First-principles data

| crystal | symmetry | theory | atomic volume [Å3/atom] |
|---|---|---|---|
| MgSe | P2/m, no. 10 | r2SCAN+rVV10 | 22.7 |
| Sn4B2O11 | P2/c, no. 13 | r2SCAN meta-GGA | 11.4 |